Computed values

Crystal  System  Method  Remark  Initial-state Zn 1s core-level shift (CLS) from the mean Zn binding energy in the defect-free film [eV]  Change in the atom's initial-state Zn 1s binding energy on introducing the defect [eV]
a-Ga-Zn-O (cation ratio Ga:Zn = 1:5)  Zn atom (bonded to 4 O; 3.44 Å from the defect) at an O vacancy (charge +2; the missing O was bonded to 4 Zn; nearest metals Zn at 2.3 Å, Zn at 2.4 Å, Zn at 2.6 Å, Zn at 3.3 Å and Zn at 3.4 Å)  r2SCAN  not checked against measurements; a learned potential made the glass; without the cell's charged background, about 0.2 eV higher per unit of positive charge; with the core hole its sign may differ  0.39  0.10
low-density amorphous InGaZnO₄ (5.53 g/cm³)  Zn atom (neighbours O at 1.91, 1.96 and 2.17 Å; H at 1.59 Å; nearest metal In at 2.96 Å; 1.59 Å from the defect) at two interstitial H from a split H2 (charge 0; as one H on metal and a hydroxyl; the metals nearest to either H are Zn at 1.6 Å, Ga at 2.4 Å, Zn at 2.5 Å, Ga at 2.6 Å and Zn at 2.7 Å)  r2SCAN  not checked against measurements; a learned potential made the glass; with the core hole its sign may differ  0.07  -0.97
a-Ga-Zn-O (cation ratio Ga:Zn = 1:1)  Zn atom (bonded to 4 O; 3.76 Å from the defect) at an O vacancy (charge 0; the missing O was bonded to 3 Ga; nearest metals Ga at 1.5 Å, Ga at 1.9 Å, Ga at 2.1 Å, Zn at 3.2 Å and Zn at 3.6 Å)  r2SCAN  not checked against measurements; a learned potential made the glass; includes a lasting rearrangement of the glass; with the core hole its sign may differ  0.26  0.17
amorphous In-Ga-Zn-O (In:Ga:Zn = 1:3:6)  Zn atom (bonded to 4 O; 3.49 Å from the defect) at an O vacancy (charge 0; the missing O was bonded to 1 Ga and 3 Zn; nearest metals Zn at 1.5 Å, Ga at 1.6 Å, Zn at 2.0 Å, Zn at 2.7 Å and Zn at 3.5 Å)  r2SCAN  not checked against measurements; a learned potential made the glass; with the core hole its sign may differ  0.23  0.22
amorphous In-Ga-Zn-O (In:Ga:Zn = 1:1:4)  Zn atom (with a share of the trapped electrons; neighbours O at 1.86 and 2.01 Å; H at 2.00 Å; nearest metal In at 2.57 Å; 2.0 Å from the defect) at an O vacancy holding one H (charge -1; as H on metal; the missing O was bonded to 1 In and 3 Zn; nearest metals Zn at 1.7 Å, Zn at 1.9 Å, Zn at 2.0 Å, In at 2.4 Å and Zn at 3.6 Å)  r2SCAN  not checked against measurements; a learned potential made the glass; it may ionize in a larger cell; metals trap two of the electrons, and in HSE06 such forms are almost never as stable as charge +1; includes a lasting rearrangement of the glass; without the cell's charged background, about 0.2 eV higher per unit of positive charge; with the core hole its sign may differ  1.03  0.48
amorphous In-Zn oxide (In:Zn = 1:3)  Zn atom (bonded to 3 O; to 4 O without the defect; 3.16 Å from the defect) at an O vacancy holding two H (charge 0; as two H on metals; the missing O was bonded to 4 Zn; nearest metals Zn at 1.7 Å, Zn at 2.0 Å, Zn at 2.5 Å, Zn at 3.1 Å and Zn at 3.4 Å)  r2SCAN  not checked against measurements; a learned potential made the glass; includes a lasting rearrangement of the glass; with the core hole its sign may differ  1.02  0.53
a-In-Zn-O (cation ratio In:Zn = 2:1)  Zn atom (bonded to 4 O; 3.90 Å from the defect) at two interstitial H from a split H2 (charge 0; as one H on metal and a hydroxyl; the metals nearest to either H are Zn at 1.8 Å, In at 2.0 Å, Zn at 2.5 Å, In at 2.6 Å and In at 2.6 Å)  r2SCAN  not checked against measurements; a learned potential made the glass; with the core hole its sign may differ  -0.43  -0.17
amorphous In-Zn oxide (In:Zn = 1:5)  Zn atom (bonded to 4 O; 3.95 Å from the defect) at an O vacancy holding one H (charge +1; as H on metal; the missing O was bonded to 2 In and 2 Zn; nearest metals Zn at 2.0 Å, Zn at 2.0 Å, In at 2.2 Å, In at 2.9 Å and Zn at 3.2 Å)  r2SCAN  not checked against measurements; a learned potential made the glass; without the cell's charged background, about 0.2 eV higher per unit of positive charge; with the core hole its sign may differ  0.16  -0.02
a-In-Zn-O (cation ratio In:Zn = 1:1)  Zn atom (bonded to 4 O; 3.95 Å from the defect) at an O vacancy with one H 4.2 Å away (charge +1; as H on metal; the missing O was bonded to 3 In and 1 Zn; the metals nearest to the vacant site are In at 2.0 Å, In at 2.3 Å, In at 2.5 Å, Zn at 2.6 Å and Zn at 2.6 Å)  r2SCAN  not checked against measurements; a learned potential made the glass; without the cell's charged background, about 0.2 eV higher per unit of positive charge; with the core hole its sign may differ  -0.21  -0.11
a-In-Zn-O (cation ratio In:Zn = 1:2)  Zn atom (neighbours O at 1.94, 2.02, 2.05 and 2.23 Å; H at 1.66 Å; nearest metal In at 2.90 Å; 1.66 Å from the defect) at an O vacancy holding two H (charge 0; as two H on metals; the missing O was bonded to 2 In and 1 Zn; nearest metals Zn at 1.8 Å, In at 1.9 Å, In at 2.4 Å, In at 3.1 Å and Zn at 3.6 Å)  r2SCAN  not checked against measurements; a learned potential made the glass; with the core hole its sign may differ  0.29  0.12
amorphous Ga-Zn oxide (Ga:Zn = 1:2)  Zn atom (bonded to 4 O; 3.88 Å from the defect) at an O vacancy (charge 0; the missing O was bonded to 1 Ga and 3 Zn; nearest metals Zn at 1.7 Å, Zn at 1.8 Å, Zn at 1.9 Å, Ga at 3.0 Å and Zn at 3.2 Å)  r2SCAN  not checked against measurements; a learned potential made the glass; includes a lasting rearrangement of the glass; with the core hole its sign may differ  -0.20  -0.08
amorphous In-Ga-Zn-O (In:Ga:Zn = 2:1:3)  Zn atom (bonded to 4 O; 3.84 Å from the defect) at interstitial H (charge -1; as H on metal; nearest metals Zn at 1.7 Å, Ga at 1.8 Å, In at 2.6 Å, Ga at 3.0 Å and Zn at 3.0 Å)  r2SCAN  not checked against measurements; a learned potential made the glass; usually not the lowest form at this charge; without the cell's charged background, about 0.2 eV higher per unit of positive charge; with the core hole its sign may differ  -0.40  0.02